Computed values

r2SCAN run on amorphous form of InGaZnO4, O atom (of a hydroxyl; neighbours Ga at 1.88 Å (which has 4 O), Zn at 2.28 Å (5 O), In at 2.31 Å (3 O); H at 1.021 Å; 1.02 Å from the defect) at interstitial H (charge -1; as a hydroxyl; nearest metals Ga at 2.3 Å, Ga at 2.5 Å, Zn at 2.8 Å, In at 2.9 Å and In at 3.0 Å) (remark: such values missed their lab check; a learned potential made the glass; it may ionize in a larger cell; metals trap two of the electrons, and in HSE06 such forms are almost never as stable as charge +1; includes a lasting rearrangement of the glass) finished: ¹⁷O QCC (C_Q) = -3.89 MHz, electric field gradient asymmetry parameter = 0.54